DFT results

Q: What does r²SCAN give for Hf3TiO8 in P-1?
A: The percent change of axes for 1 percent of volume (a) is 0.39, the percent change of axes for 1 percent of volume (b) is 0.55 and the percent change of axes for 1 percent of volume (c) is 0.06.

Q: What does r2SCAN+U give for Ruddlesden-Popper Sr3Fe2O6?
A: The percent change of axes for 1 percent of volume (a) is 0.31 and the percent change of axes for 1 percent of volume (c) is 0.39.

Task: estimate the r²SCAN result for ScRu2 in P6_3/mmc.
Answer: percent change of axes for 1 percent of volume (a) 0.30 and percent change of axes for 1 percent of volume (c) 0.41

Task: estimate the r2SCAN+U result for MgMnTeO6 in P312.
Answer: percent change of axes for 1 percent of volume (a) 0.20 and percent change of axes for 1 percent of volume (c) 0.60

Q: What does r²SCAN give for CaH4C4O6 in C222_1?
A: The percent change of axes for 1 percent of volume (a) is 0.21, the percent change of axes for 1 percent of volume (b) is 0.21 and the percent change of axes for 1 percent of volume (c) is 0.58.

Q: What does r2SCAN+rVV10 give for Sb3AsS6 in Pmc2_1?
A: The percent change of axes for 1 percent of volume (a) is 0.04, the percent change of axes for 1 percent of volume (b) is 0.37 and the percent change of axes for 1 percent of volume (c) is 0.59.

Task: estimate the r2SCAN+U result for NASICON-type MnTi4(PO4)6.
Answer: percent change of axes for 1 percent of volume (a) 0.22 and percent change of axes for 1 percent of volume (c) 0.56

Task: estimate the r²SCAN result for ErRu2Ge2 in I4/mmm.
Answer: percent change of axes for 1 percent of volume (a) 0.32 and percent change of axes for 1 percent of volume (c) 0.37

Q: What does r2SCAN+U give for AlMoO(PO4)2 in P4/ncc?
A: The percent change of axes for 1 percent of volume (a) is 0.25 and the percent change of axes for 1 percent of volume (c) is 0.50.

Q: What does r²SCAN give for Mo3B2 in P4/mbm?
A: The percent change of axes for 1 percent of volume (a) is 0.33 and the percent change of axes for 1 percent of volume (c) is 0.34.

Q: What does r2SCAN+rVV10 give for Sn4As3 in R-3m?
A: The percent change of axes for 1 percent of volume (a) is 0.27 and the percent change of axes for 1 percent of volume (c) is 0.46.

Task: estimate the r2SCAN+rVV10 result for BiCuO2 in P2_1/m.
Answer: percent change of axes for 1 percent of volume (a) 0.22, percent change of axes for 1 percent of volume (b) 0.16 and percent change of axes for 1 percent of volume (c) 0.41

Task: estimate the r2SCAN+rVV10 result for Ga4SnSb2Te in I-42m.
Answer: percent change of axes for 1 percent of volume (a) 0.33 and percent change of axes for 1 percent of volume (c) 0.33

Task: estimate the r2SCAN+U result for Cs2CoSiO4 in Cmc2_1.
Answer: percent change of axes for 1 percent of volume (a) 0.15, percent change of axes for 1 percent of volume (b) 0.58 and percent change of axes for 1 percent of volume (c) 0.27

Task: estimate the r²SCAN result for LaIrIn2 in Cmcm.
Answer: percent change of axes for 1 percent of volume (a) 0.15, percent change of axes for 1 percent of volume (b) 0.37 and percent change of axes for 1 percent of volume (c) 0.48

Q: What does r²SCAN give for SrIn4 in I4/mmm?
A: The percent change of axes for 1 percent of volume (a) is 0.37 and the percent change of axes for 1 percent of volume (c) is 0.27.